compound & case & method & remark & weakening of adsorption relative to the clean surface (positive if weaker) [eV] \\
\hline
(CH$_3$)$_3$CNH$_2$ adsorbed on the Mo(110) surface with 2.3 preadsorbed EtCp ligands per nm² & 1.75 nm² surface supercell & r²SCAN+rVV10//rev-vdW-DF2 & the same calculation in rev-vdW-DF2 missed its lab check on clean surfaces; the clean surface's cell may differ in width & 0.65 \\
Rh(EtCp)(cod) adsorbed on Rh(111) precovered with 5.7 NH per nm² & 1.57 nm² cell, cod: 1,5-cyclooctadiene & rev-vdW-DF2 & this method missed its lab check on clean surfaces; it binds differently on the clean surface & 0.56 \\
Ru(acac) adsorbed on Al-terminated RuAl(100) precovered with 7.4 Al per nm² & 1.61 nm² cell, acac: acetylacetonate & optB88-vdW//rev-vdW-DF2 & the same calculation in rev-vdW-DF2 missed its lab check on clean surfaces; the surface itself rearranges; the clean surface's cell may differ in width & -0.97 \\
SiH$_2$I$_2$ adsorbed at 5.7 I nm⁻² precoverage on the Ni-terminated δ-Ni$_2$Si(100) surface (axes b<a<c) & 1.05 nm² surface supercell & rev-vdW-DF2 & this method missed its lab check on clean surfaces; an adsorbed state may be short-lived; an adsorbate has partly split; it may split as it lands & 1.51 \\
(CH3)2NNH2 adsorbed on Ir(111) precovered with 1.9 (EtCp) per nm² & 1.61 nm² cell & optB88-vdW//rev-vdW-DF2 & the same calculation in rev-vdW-DF2 missed its lab check on clean surfaces; the clean surface's cell may differ in width & 0.51 \\
Si$_2$H$_6$ adsorbed on an IrSi(011) slab (axes b < a < c), Si-terminated and precovered with 7.6 Si per nm² & 1.57 nm² surface supercell & rev-vdW-DF2 & this method missed its lab check on clean surfaces; an adsorbed state may be short-lived; it may split as it lands; it binds differently on the clean surface & 0.00 \\
NH$_2$ adsorbed on (10$\bar{1}$5)-oriented Ru precovered with ethylbenzene at 1.8 × 10¹⁴ molecules/cm² & 1.69 nm² cell, PhEt: ethylbenzene & optB88-vdW//rev-vdW-DF2 & the same calculation in rev-vdW-DF2 missed its lab check on clean surfaces; the clean surface's cell may differ in width & 0.19 \\
Si$_3$H$_8$ adsorbed on Si-terminated CoSi$_2$(111) carrying 3.4 preadsorbed C2H5C5H4 per nm² & 1.49 nm² surface supercell & RPBE//rev-vdW-DF2 & the same calculation in rev-vdW-DF2 missed its lab check on clean surfaces; the layer has a lower arrangement that the search missed; the clean surface's cell may differ in width & 0.06 \\
Al(dmap)(CH3)2 adsorbed on Al-terminated θ-CuAl2(001) precovered with 3.3 dmap per nm² & 1.83 nm² cell, dmap: 1-dimethylamino-2-propoxide & rev-vdW-DF2 & this method missed its lab check on clean surfaces; it binds differently on the clean surface & 1.08 \\
Ni(CH$_2$CHCH$_2$)$_2$ on Si-terminated NiSi$_2$(111) with 7.8 Cl atoms per nm² preadsorbed & 1.15 nm² surface supercell & rev-vdW-DF2 & this method missed its lab check on clean surfaces; it may split as it lands; it binds differently on the clean surface & 2.31 \\
Al(CH$_3$)$_3$(ads) on Al$_3$Ti(110) (Al-term., 8.6 CH$_3$/nm² preadsorbed) & 1.4 nm² surface supercell & r²SCAN+rVV10//rev-vdW-DF2 & the same calculation in rev-vdW-DF2 missed its lab check on clean surfaces; the surface itself rearranges; the layer rearranges into a lower form than its reference; an adsorbed state may be short-lived; it may split as it lands; the layer has a lower arrangement that the search missed; the layer is metastable; it binds differently on the clean surface & 0.62 \\
Si2H6 adsorbed on Si-terminated MnP-type RhSi(011) (axes b < a < c) precovered with 4.4 CH2CHCH2 per nm² & 1.58 nm² surface supercell & rev-vdW-DF2 & this method missed its lab check on clean surfaces; an adsorbed state may be short-lived; it binds differently on the clean surface & 0.50 \\